Calculated properties

CrB [Cmcm] (+1.5% shear strain between [001] and [010]) was studied in CHGNet 0.3.0 (machine-learned potential), where its lowest ω_opt(Γ) (< 0 if imaginary) equals 138.9 1/cm.

Within r2SCAN+D3(BJ), tetragonal ordered SrTe0.25Se0.75 [P4/mmm, tetragonal] is found to have a lowest ω_opt(Γ) (< 0 if imaginary) of 44.14 1/cm, a mean high-frequency relative permittivity of 4.909, a direction-averaged n(0) of 2.216 and an optical birefringence (extraordinary minus ordinary) of -0.008.

trigonal AlAs3Ga7N5 [P3m1, trigonal] (-1.5% biaxial strain in the (0001) plane) was studied in r2SCAN, where its lowest ω_opt(Γ) (< 0 if imaginary) equals 54.83 1/cm.

rhombohedral Cu4Mg3S5Se2 [R3m, rhombohedral] was studied in MACE-MPA-0 (machine-learned potential), where its lowest ω_opt(Γ) (< 0 if imaginary) equals 17.46 1/cm.

Within HSE06, tetragonal FeNb3Rh2 [P4/mmm, tetragonal] (remark: doubtful) is found to have a lowest ω_opt(Γ) (< 0 if imaginary) of 44.12 1/cm.

Within PET-OMat-S (machine-learned potential), tetragonal Ga2GeMgN4 [I-42m, tetragonal] is found to have a lowest ω_opt(Γ) (< 0 if imaginary) of 196.6 1/cm.

Within PBEsol, monoclinic CsHS [P2_1/m, monoclinic] (-0.5% biaxial strain in the (010) plane) is found to have a lowest ω_opt(Γ) (< 0 if imaginary) of 12.87 1/cm, a mean high-frequency relative permittivity of 2.997 and a direction-averaged n(0) of 1.731.

trigonal Al2Ba2Se5 [P-3m1, trigonal] was studied in vdW-DF3-opt1, where its lowest ω_opt(Γ) (< 0 if imaginary) equals 44.46 1/cm.

Within PBEsol, monoclinic Al5AsGaP5 [Cm, monoclinic] (at 2 GPa) is found to have a lowest ω_opt(Γ) (< 0 if imaginary) of 76.38 1/cm, a mean high-frequency relative permittivity of 8.838 and a direction-averaged n(0) of 2.973.

rhombohedral ordered Ga0.75Al0.25As0.5Sb0.5 [R3m, rhombohedral] was studied in r2SCAN, where its lowest ω_opt(Γ) (< 0 if imaginary) equals 42.18 1/cm.

Within HSE06, InN [P-6m2] is found to have a lowest ω_opt(Γ) (< 0 if imaginary) of 197.3 1/cm.

triclinic HgSc2SeTe3 [P1, triclinic] was studied in PBEsol, where its lowest ω_opt(Γ) (< 0 if imaginary) equals 24.94 1/cm, its mean high-frequency relative permittivity equals 9.098 and its direction-averaged n(0) equals 3.016.

zhangpeishanite (BaClF) was studied in vdW-DF-cx, where its lowest ω_opt(Γ) (< 0 if imaginary) equals 81.15 1/cm.

tetragonal NiSiTi2 [P4/mmm, tetragonal] was studied in PBEsol, where its lowest ω_opt(Γ) (< 0 if imaginary) equals 159.9 1/cm.

Within r2SCAN, Sn2Pb3Se2Te3 [R3m] is found to have a lowest ω_opt(Γ) (< 0 if imaginary) of -31.10 1/cm.

hexagonal MgOSrTe [P6_3mc, hexagonal] was studied in vdW-DF2, where its lowest ω_opt(Γ) (< 0 if imaginary) equals 48.69 1/cm.